## orthorhombic BeCdSe3Zn (C2221, No. 20)
DD-r²SCANH with spin-orbit coupling results
calculated bandgap energy: 3.03 eV

## rhombohedral AlHf2W3 (0001) (R-3m, No. 166)
DFT-r2SCAN results
surface energy: 2.50 J/m2

## orthorhombic cobalt monophosphide (011) (Pnma, No. 62)
DFT-r2SCAN results
H adsorption energy (r2SCAN): -0.20 eV
ΔE_ads(CO) at the r²SCAN level: -0.99 eV
r2SCAN adsorption energy of H relative to that of CO: 0.79 eV

## monoclinic O6Si2Ti (C2/c, No. 15)
DFT-HSE06 results
calculated bandgap energy: 5.22 eV